At the r²SCAN+rVV10 level, a two-dimensional structure of SiC [R3m] (2 layers) (remark: doubtful) shows an ionization potential of 4.98 eV. Experiment gives SiC (phase not stated) an ionisation energy of 6.46 eV (p-type; sum of electron affinity and band gap). At the DFT-PBEsol level, ScTe4(100) [P4/mcc] (12.6 Å film) shows an ionization potential of 5.05 eV. According to hybrid DFT (HSE06), YSc2N3(100) [Pmmn] (9.7 Å film) has an ionization potential of 3.44 eV. At the r²SCAN+D3(BJ) level, a sheet of TlOCl [Pmmn] (1 layer) shows an ionization potential of 7.83 eV.